Simulation summary

* monoclinic TiW2C2Si in Cm, No. 8: PBEsol DOS near EF (about ±0.2 eV) 0.333 states/eV per atom, isotropically averaged Drude plasma energy 1.540 eV, orientationally averaged ρλ figure of merit 50.20 10⁻¹⁶ Ω m²
* HfZr2CN2 in Imm2: LDA DOS near EF (about ±0.2 eV) 0.281 states/eV per atom
* tetragonal Ag3RhHf2 in P4mm, No. 99: PBEsol DOS near EF (about ±0.2 eV) 0.585 states/eV per atom, elastic stiffness constant C11 155.8 GPa, elastic stiffness constant C12 177.0 GPa, elastic stiffness constant C13 117.7 GPa, elastic stiffness constant C33 232.9 GPa, elastic stiffness constant C44 69.39 GPa
* tetragonal NiRu2 in I4/mmm, No. 139, keeping the Ru2Pt lattice: HSE03+SOC DOS near EF (about ±0.2 eV) 0.984 states/eV per atom, mean carrier speed at the Fermi energy 4.390 10⁵ m/s
* tetragonal Al4V2Hf in I4/mmm, No. 139: r²SCAN DOS near EF (about ±0.2 eV) 0.449 states/eV per atom
* cubic ZnRu2W in Fm-3m, No. 225, at 5 GPa: PBEsol DOS near EF (about ±0.2 eV) 0.154 states/eV per atom, mean carrier speed at the Fermi energy 5.311 10⁵ m/s
* ZrVSi in P4/nmm: revTPSS DOS near EF (about ±0.2 eV) 0.490 states/eV per atom
* tetragonal Al6CuIrTi in P4mm, No. 99: r²SCAN DOS near EF (about ±0.2 eV) 0.371 states/eV per atom
* tetragonal W2TaZrGe2 in P4mm, No. 99: optB86b-vdW DOS near EF (about ±0.2 eV) 0.683 states/eV per atom
* tetragonal In4TaHf in P4/mmm, No. 123, biaxial ε∥ = +1%, (001) plane: MS2 DOS near EF (about ±0.2 eV) 0.489 states/eV per atom
* NiAu2Sn2 in P-6m2: HSE12 DOS near EF (about ±0.2 eV) 0.236 states/eV per atom
* monoclinic TiVCN in P2/m, No. 10: r²SCAN DOS near EF (about ±0.2 eV) 0.416 states/eV per atom